AmO6RaSbSr (space group P-1)
functional: DFT (r2SCAN)
formation energy: -2.7 eV/atom

Y2Te3 (space group Fddd)
functional: r2SCAN+rVV10 shifted to the HSE06 gap
theoretical absorption threshold measured from the band-gap energy: 0.91 eV
lowest photon energy with direct absorption coefficient α_dir ≥ 10 μm⁻¹: 2.34 eV
absorption coefficient at 589 nm from direct transitions: 1.1 per μm
η_max of an ideal 0.5 μm thick solar cell (direct transitions only): 11.4 %